Calculated properties

Crystal; Case; Method; Remark; Relative O 1s binding energy (O mean in the defect-free film set to zero), mean across the 4 sites with 1 In + 2 Ga coordination [eV]; Average O 1s binding energy shift of the 5 O atoms coordinated by 1 In, 1 Ga and 1 Zn, with respect to the O average in the defect-free film [eV]
amorphous InGaZnO4 of low density (4.75 g/cm³); O atom (of those within 4 Å) whose 1s level changes most at an O vacancy (charge +2); r²SCAN ΔSCF; "not checked against measurements; a learned potential made the glass; without the cell's charged background, about 0.2 eV higher per unit of positive charge; some sites aren't minima in HSE06; some sites include a lasting rearrangement of the glass"; 0.87; 0.57